Computed values

ScPb$_{2}$TaO$_{6}$ (P4/mbm); optB88-vdW (remark: doubtful: it includes the strain energy of another functional's geometry); energy relative to the I4/m ordering 25.40 meV per atom
Sr$_{2}$CrTaO$_{6}$ (P4/mbm); DFT-HSE06 (remark: not the ground state; doubtful: it includes the strain energy of another functional's geometry); energy relative to the I4/m ordering 36.11 meV per atom
LaNaK2F6 (P4/mbm); BLYP+D3; energy relative to the I4/m ordering 50.62 meV per atom